DFT results

Task: estimate the HSE result for the Fe_Ti defect in rutile TiO2.
Answer: nearest-neighbour Fe–O distance, charge state +3 1.74 Å, off-centre displacement of the Fe atom at charge +3 0.24 Å, nearest-neighbour Fe–O distance, charge state 0 1.87 Å, off-centre displacement of the Fe atom at charge 0 0.00 Å, nearest-neighbour Fe–O distance, charge state -1 2.01 Å and off-centre displacement of the Fe atom at charge -1 0.00 Å

Q: What does HSE give for the Fe_i defect in rhombohedral BaTiO3 (remark: this charge state isn't settled)?
A: The nearest-neighbour Fe–O distance, charge state +4 is 1.78 Å, the nearest-neighbour Fe–O distance, charge state +3 is 1.81 Å, the nearest-neighbour Fe–O distance, charge state +2 is 1.89 Å, the nearest-neighbour Fe–O distance, charge state +1 is 1.92 Å and the nearest-neighbour Fe–O distance, charge state -2 is 1.96 Å.